Formula	Space group	Method	Enthalpy of formation [eV atom⁻¹]
orthorhombic Cs2Pt3S4	Fmmm, No. 69	HSE	-0.9